DFT results

trigonal WTaS3Se (space group P3m1, no. 156)
functional: PBE+D3(BJ)
remark: doubtful
density of states N(E) averaged over approximately EF ± 0.4 eV: 0.340 states/eV per atom